DFT results

1. tetragonal-phase (P4mm) PbTiO$_{3}$(001) with RuO$_{2}$-terminated SrRuO$_{3}$(001) top and bottom contacts shorted together, 17 cation planes thick, ending in PbO, cubic perovskite SrRuO3 strained to fit the film, abrupt single-domain model, with Sr in place of all the outermost cations at its top interface, polarized toward the top interface, at the interface that the polarization points toward: r2SCAN+rVV10 (remark: not checked against measurements) 2D density of Sr(film)···Ru(electrode) close contacts 26.6 per nm², shortest Sr(film)–Ru(electrode) distance 3.30 Å, average contact length d$_{avg}$ from strontium in the film to ruthenium in the electrode 3.30 Å, areal density of Sr(film)–Sr(electrode) contacts 6.6 per nm², minimum separation between Sr atoms of the film and Sr atoms of the electrode 3.89 Å, mean Sr–Sr contact length across the film/electrode interface 3.89 Å